DFT results

| crystal | system | theory | remark | highest harmonic vibrational frequency of H [cm-1] | QTAIM charge of H [e] |
|---|---|---|---|---|---|
| low-density amorphous InGaZnO$_{4}$ (mass density 5.24 g/cm³) containing an H_i defect | H sitting 1.62 Å from the Ga it is bonded to, first O neighbour of H at 2.50 Å, defect in the -1 charge state | r²SCAN | a learned potential made the glass; this method's wavenumbers just missed their lab check | 1627 | -0.45 |
| a-In-Ga-O (In:Ga = 1:2) containing an H_i defect | charge state -1, H bonded to Ga (1.72 Å) and In (1.93 Å), closest O 2.49 Å away from H | r²SCAN | a learned potential made the glass; this method's wavenumbers just missed their lab check | 1476 | -0.46 |
| one H atom captured in an O vacancy in a-InGaZnO_x (In:Ga:Zn = 1:1:4) | charge state +1, H bonded to Zn (1.75 Å) and In (1.93 Å), closest O 2.81 Å away from H | r²SCAN | a learned potential made the glass; this method's wavenumbers just missed their lab check | 1402 | -0.45 |
| interstitial H in non-crystalline In$_{2}$O$_{3}$ | total charge -1, r(H–In)₁ = 1.82 Å, r(H–In)₂ = 2.03 Å, r(H···O) = 2.37 Å to the nearest O | r²SCAN | a learned potential made the glass; this method's wavenumbers just missed their lab check | 1557 | -0.44 |
| H interstitial in amorphous In-Ga-Zn-O (In:Ga:Zn = 1:3:2) | charge -1, with H bonded to Zn at 1.82 Å, In at 1.96 Å, Zn at 2.00 Å, and 2.63 Å from the nearest O | r²SCAN | a learned potential made the glass; this method's wavenumbers just missed their lab check | 1256 | -0.49 |
| O vacancy holding one H in amorphous Ga-Zn oxide (Ga:Zn = 1:5) | charge -1, with H bonded to Zn at 1.64 Å, Ga at 1.83 Å, Zn at 2.20 Å, and 2.35 Å from the nearest O | r²SCAN | a learned potential made the glass; this method's wavenumbers just missed their lab check | 1648 | -0.48 |
| O vacancy holding one H in amorphous In-Ga oxide (In:Ga = 3:1) | total charge +1, r(H–In)₁ = 1.92 Å, r(H–In)₂ = 2.02 Å, r(H···O) = 2.69 Å to the nearest O | r²SCAN | a learned potential made the glass; this method's wavenumbers just missed their lab check | 1236 | -0.45 |
| an O vacancy holding one H in amorphous In-Ga-Zn oxide (In:Ga:Zn = 2:1:2) | charge +1, with H bonded to Zn at 1.69 Å, In at 1.95 Å, and 2.68 Å from the nearest O | r²SCAN | a learned potential made the glass; this method's wavenumbers just missed their lab check | 1348 | -0.47 |
| H interstitial in amorphous In-Ga-Zn-O (In:Ga:Zn = 4:1:1) | charge state -1, H bonded to Zn (1.69 Å) and In (1.80 Å), closest O 2.62 Å away from H | r²SCAN | a learned potential made the glass; this method's wavenumbers just missed their lab check | 1675 | -0.40 |
| interstitial H in amorphous In-Ga-Zn oxide (In:Ga:Zn = 1:2:1) | charge -1, with H bonded to Zn at 1.63 Å, Ga at 1.80 Å, and 2.49 Å from the nearest O | r²SCAN | a learned potential made the glass; this method's wavenumbers just missed their lab check | 1649 | -0.45 |
| an O vacancy holding one H in amorphous In-Ga-Zn oxide (In:Ga:Zn = 4:2:3) | charge -1, with H bonded to Ga at 1.59 Å, In at 2.18 Å, and 2.45 Å from the nearest O | r²SCAN | a learned potential made the glass; this method's wavenumbers just missed their lab check | 1766 | -0.49 |
| one H trapped in an O vacancy in amorphous Ga$_{2}$O$_{3}$ | H sitting 1.57 Å from the Ga it is bonded to, first O neighbour of H at 2.60 Å, defect in the -1 charge state | r²SCAN | a learned potential made the glass; this method's wavenumbers just missed their lab check | 1849 | -0.46 |